DFT results

formula  symmetry  functional  crystallographic density D_x [g cm⁻³]  ΔE vs. competing phases [meV atom⁻¹]
tetragonal V6TiO8  I-42m, no. 121  r2SCAN+U  5.06  17